Calculated properties

Crystal	Symmetry	System	Theory	Remark	Result	measured
HfO2 (Pca2₁)	-	(001) film, equibiaxial strain +2% (tensile positive)	DFT (r2SCAN)	not checked against measurements	computed Eg 5.01 eV	-
polar orthorhombic (Pca21) ZrO2 with N on 3.12% of the anion sites and compensating vacancies on 1.56% of the O sites	-	(001) film at -2% biaxial strain, Zr32O61N2 cell	DFT (r2SCAN)	not checked against measurements	computed Eg (counting any defect levels) 3.79 eV	-
Ce-doped m-ZrO2 (P21/c, 12.5% of cation sites) with layer-by-layer dopant filling of adjacent cation planes normal to the polar phase's c axis	-	fully relaxed Zr28Ce4O64 supercell	HSE06 on r2SCAN+rVV10 geometries	not checked against measurements	computed Eg (counting any defect levels) 3.93 eV	-
Ge-alloyed anatase TiO2 with 2 Ge on the Ti sublattice per 8 formula units	-	SQS, no configurational averaging, zero stress, space group: C2/m	r2SCAN+rVV10	not checked against measurements	computed Eg 2.53 eV	-
monoclinic (P21/c) Hf0.5Zr0.5O2 with Gd on 3.12% of the cation sites, Ga on 3.12% of the cation sites and compensating vacancies on 1.56% of the O sites	-	stress-free, one quasi-random Hf15Zr15GdGaO63 cell	HSE06 on r2SCAN+rVV10 geometries	not checked against measurements; 4f levels left out	computed Eg (counting any defect levels) 5.26 eV	-
Al-doped m-ZrO2 (P21/c, 6.25% cation substitution, charge-compensating vacancies at 1.56% of O sites, dopants sequentially filling neighboring cation planes normal to the polar-phase b axis)	-	fully relaxed Zr30Al2O63 supercell	hybrid DFT (HSE06)	not checked against measurements	computed Eg (counting any defect levels) 5.35 eV	-
gadolinium-doped Al0.75Sc0.25N, rocksalt phase, doping level 8.33% of cation sites	-	stress-free, Al32Sc12Gd4N48 SQS supercell, one configuration	HSE06 on r2SCAN+rVV10 geometries	this method missed its lab check; 4f levels left out	computed Eg (counting any defect levels) 2.18 eV	-
AlN:Sc (50 cat%), layered hexagonal structure with the layers fixed flat	-	stress-free, Al24Sc24N48 SQS supercell, one configuration	HSE06 on r2SCAN+rVV10 geometries	this method missed its lab check	computed Eg (counting any defect levels) 2.19 eV	-
layered-hexagonal Ga0.75Sc0.25N (constrained flat) with O at a 12.5% anion-site fraction and cation vacancies at a 4.17% cation-site fraction for charge balance	-	stress-free, Ga34Sc12N42O6 SQS supercell, one configuration	HSE06 on r2SCAN+rVV10 geometries	this method missed its lab check	computed Eg (counting any defect levels) 2.91 eV	-
marcasite-type RuP2	Pnnm	-	RPBE//rev-vdW-DF2	on a k-mesh that can miss the band edges	computed Eg 0.55 eV	optical gap 0.8 eV (single crystal, 298 K, contains 0.85 wt% Sn from flux, optical absorption edge)
anatase-structured TiO2	-	(001)-oriented film strained by 50% of its lattice mismatch with SrRuO3, I41/amd phase	G0W0@PBEsol on r2SCAN+rVV10 geometries	not checked against measurements	computed Eg 3.71 eV	-
Al0.67Sc0.33N:In (12.5 cat%), layered hexagonal structure with the layers fixed flat	-	stress-free, Al26Sc16In6N48 SQS supercell, one configuration	DFT (LDA)	the same calculation in HSE06 missed its lab check	computed Eg (counting any defect levels) 1.68 eV	-
Hf0.5Zr0.5O2 (Pca2₁) doped with Ce at 6.25% of the cation sublattice	-	(001) film, 0% biaxial strain, Hf15Zr15Ce2O64 SQS cell, homogeneous polarization switching via Pbcm with O crossing the cation planes	HSE06 on r2SCAN+rVV10 geometries	-	computed Eg (at the transition state) 3.96 eV	-
ZrO2:Gd,Ti (P21/c monoclinic), Gd on 12.5% and Ti on 6.25% of cation sites, compensating vacancies on 3.12% of O sites	-	stress-free, Zr26Gd4Ti2O62 SQS supercell, one configuration	r2SCAN+rVV10	not checked against measurements; 4f levels left out	computed Eg (counting any defect levels) 3.41 eV	-
ZnO:Cd (33.3 cat%), layered hexagonal structure with the layers fixed flat	-	stress-free, Zn32Cd16O48 SQS supercell, one configuration	r2SCAN+rVV10	the same calculation in HSE06 missed its lab check	computed Eg (counting any defect levels) 0.78 eV	-
RP-phase Sr3Ti2O7 co-doped with 1 La and 1 Na at the Sr site per 2 f.u.	-	most stable of the configurations tested, unstressed, P1 space group	HSE06 on r2SCAN+rVV10 geometries	not checked against measurements	computed Eg 3.66 eV	-
180-degree domain wall lying in (100) in ferroelectric Pca21 ZrO2	-	with the tetragonal pattern reversed and the polar layers in register	HSE06 on r2SCAN+rVV10 geometries	not checked against measurements	computed Eg (of a single domain, on the supercell's k-mesh) 5.52 eV; computed Eg (with the walls, on the supercell's k-mesh) 5.55 eV; VBM position relative to the single-domain VBM -0.04 eV; CBO relative to a single domain -0.01 eV	-
wurtzite ZnO with Ca on 8.33% of the cation sites	-	(0001) film at -1% biaxial strain, one quasi-random Zn44Ca4O48 cell	HSE06 on r2SCAN+rVV10 geometries	this method missed its lab check	computed Eg (counting any defect levels) 2.77 eV	-
wurtzite Al0.67Sc0.33N doped with 8.33% Y on the cation sites	-	(0001)-oriented film at -1% biaxial strain, single Al28Sc16Y4N48 special quasirandom structure	DFT (r2SCAN)	the same calculation in HSE06 missed its lab check	computed Eg (counting any defect levels) 3.53 eV	-
perovskite SrTiO3 with 1 Y for Ti and 1 Ta for Ti in 4 formula units	-	lowest arrangement found, stress-free, space group P1	DD-PBE0 on r2SCAN+rVV10 geometries	not checked against measurements	computed Eg 4.60 eV	-
polar orthorhombic HfO2 (space group 29) with cation-site Sr at 6.25% and compensating O vacancies on 3.12% of the O sublattice	-	(111)-oriented film at +2% biaxial strain, single Hf30Sr2O62 special quasirandom structure	r2SCAN+rVV10	not checked against measurements; the polar phase is strongly distorted	computed Eg (counting any defect levels) 4.41 eV	-
180° domain wall parallel to (21-30) in CuI (wurtzite, P6_3mc)	-	kinked IDB*, kink spacing 2½ cells, migrating by kink motion	r2SCAN+rVV10	not checked against measurements; small changes of the gap are unreliable	computed Eg (of a single domain, on the supercell's k-mesh) 1.73 eV; computed Eg (with the walls, on the supercell's k-mesh) 1.69 eV; VBM position relative to the single-domain VBM -0.05 eV; CBO relative to a single domain -0.08 eV	-
Hf-alloyed anatase TiO2 with 1 Hf on the Ti sublattice per 8 formula units	-	coherently strained (001) film, biaxial ε∥ = -2%, P-4 symmetry	DFT (LDA)	not checked against measurements	computed Eg 2.36 eV	-
Sc:ZrO2 in the antipolar Pbca phase, 6.25 cation% Sc, with compensating V_O on 1.56% of O sites	-	epitaxially strained to the (111) plane of the polar phase at +1% biaxial strain, in its own lowest-energy orientation, single Zr30Sc2O63 SQS	HSE06 on r2SCAN+rVV10 geometries	not checked against measurements	computed Eg (counting any defect levels) 5.04 eV	-